Task: estimate the HISS result for the (110) surface of W4Rh5Zn [P4/mmm] (7.8 Å film) (remark: doubtful).
Answer: density of states within about 0.2 eV of the Fermi energy 0.637 states/eV per atom

Task: estimate the DFT-r2SCAN result for ZrNb₃C₃ [No. 160].
Answer: density of states within about 0.2 eV of the Fermi energy 0.648 states/eV per atom

Task: estimate the DFT (LDA) result for Ti₂TaW₂Mo₄ [No. 12].
Answer: density of states within about 0.2 eV of the Fermi energy 0.733 states/eV per atom

Task: estimate the DFT-HSE06 result for Sc₃NiCu₂ [No. 65].
Answer: density of states within about 0.2 eV of the Fermi energy 0.502 states/eV per atom

Q: What does mBEEF give for the Ag₆Al(001) surface [No. 12] (6.3 Å thick film)?
A: The density of states within about 0.2 eV of the Fermi energy is 0.295 states/eV per atom.

Q: What does DFT-HSE06 give for the La₂Sc₂Bi₂P(100) surface [No. 139] (12.1 Å thick film)?
A: The density of states within about 0.2 eV of the Fermi energy is 0.665 states/eV per atom.

Task: estimate the DFT-r2SCAN result for the MgTi(101) surface [No. 129] (13.7 Å thick film).
Answer: density of states within about 0.2 eV of the Fermi energy 0.687 states/eV per atom

Task: estimate the N12 result for V3WCr [C2/m].
Answer: density of states within about 0.2 eV of the Fermi energy 1.087 states/eV per atom

Task: estimate the r2SCAN+rVV10 result for the (110) surface of LaCoPdP2 [P4/nmm] (8.2 Å film).
Answer: density of states within about 0.2 eV of the Fermi energy 0.593 states/eV per atom

Task: estimate the HSEsol result for the BaMn₂Ge₂(100) surface [No. 139] (4.0 Å thick film).
Answer: density of states within about 0.2 eV of the Fermi energy 0.299 states/eV per atom, spin polarisation of the electronic states near the Fermi level 82.87 % and largest atomic spin magnetic moment 4.042 μ_B

Task: estimate the HSE12s+SOC result for the LaYCu₂Si₂(112̄0) surface [No. 164] (8.3 Å thick film) (remark: doubtful: the cells may differ in a second way, such as a distortion that only some of them made, so their differences needn't come from the stated change).
Answer: density of states within about 0.2 eV of the Fermi energy 0.232 states/eV per atom

Task: estimate the DFT-r2SCAN result for the (101) surface of Ba5CaMg4 [P4/mmm] (16.7 Å film).
Answer: density of states within about 0.2 eV of the Fermi energy 1.153 states/eV per atom

Q: What does DFT-r2SCAN give for the PdIn₄(101) surface [No. 125] (8.5 Å thick film)?
A: The density of states within about 0.2 eV of the Fermi energy is 0.462 states/eV per atom.

Q: What does HISS give for Mn₅Rh [No. 189]?
A: The density of states within about 0.2 eV of the Fermi energy is 0.616 states/eV per atom.

Q: What does DFT-PBEsol give for VMo₂ [No. 139]?
A: The density of states within about 0.2 eV of the Fermi energy is 0.521 states/eV per atom and the average Fermi velocity is 6.941 10⁵ m/s.

Task: estimate the GAM result for the BaNiGa₃(100) surface [No. 107] (4.4 Å thick film).
Answer: density of states within about 0.2 eV of the Fermi energy 0.916 states/eV per atom

Task: estimate the SCAN+rVV10 result for the ordered In₀.₅Al₀.₅S(100) surface [No. 140] (7.8 Å thick film).
Answer: density of states within about 0.2 eV of the Fermi energy 0.087 states/eV per atom

Task: estimate the DFT-r2SCAN result for the ordered WGe₀.₅Si₁.₅(010) surface [No. 71] (11.9 Å thick film).
Answer: density of states within about 0.2 eV of the Fermi energy 0.401 states/eV per atom

Task: estimate the HISS result for the CaLa₄Te₅(110) surface [No. 139] (12.7 Å thick film).
Answer: density of states within about 0.2 eV of the Fermi energy 0.440 states/eV per atom

Task: estimate the DFT-PBEsol result for the LaScNi₂Ga₂(101̄0) surface [No. 164] (14.7 Å thick film) (remark: doubtful: the cells may differ in a second way, such as a distortion that only some of them made, so their differences needn't come from the stated change).
Answer: density of states within about 0.2 eV of the Fermi energy 0.731 states/eV per atom

Q: What does PBEsol+SOC give for FeIrGa [No. 189]?
A: The density of states within about 0.2 eV of the Fermi energy is 0.586 states/eV per atom, the largest atomic spin magnetic moment is 2.694 μ_B and the max. abs. orbital moment on a single atom is 0.119 μ_B.

Q: What does DFT-r2SCAN give for the (010) surface of Ni4InSb [Cmcm] (8.7 Å film)?
A: The density of states within about 0.2 eV of the Fermi energy is 0.841 states/eV per atom.

Task: estimate the DFT-PBEsol result for the (11-20) surface of RuNi2Cu [P-6m2] (6.4 Å film).
Answer: density of states within about 0.2 eV of the Fermi energy 1.577 states/eV per atom

Q: What does DFT (LDA) give for the TiCo₂Sn(110) surface [No. 123] (4.3 Å thick film) (remark: doubtful)?
A: The density of states within about 0.2 eV of the Fermi energy is 0.807 states/eV per atom.